Computed values

crystal, system, functional, strain-induced change in total energy [meV atom⁻¹], avg. in-plane σ2D (tension > 0) [N/m]
ordered W0.5Mo0.5TeS, "freestanding sheet, biaxially strained in plane by +2.4%", PET-OMat-S (machine-learned potential), 13.99, 2.564